formula; case; method; remark; Arrhenius Ea for molecular desorption at 250 °C [eV]; log10 of the rate constant for non-dissociative desorption in s⁻¹ at 150 °C; log10 of the rate constant for non-dissociative desorption in s⁻¹ at 250 °C; log10 of the rate constant for non-dissociative desorption in s⁻¹ at 350 °C; log10 of the rate constant for non-dissociative desorption in s⁻¹ at 450 °C
amorphous SiO2 functionalized with 4.1 Si-CH3 groups per square nanometer; HfCl4 adsorbed, in-plane cell area 1.45 nm²; transition-state theory on optB88-vdW//r²SCAN+rVV10; "not checked against measurements; one patch of a glass that a learned potential made; the slab may have a lower form"; 0.88; 6.3; 8.3; 9.6; 10.6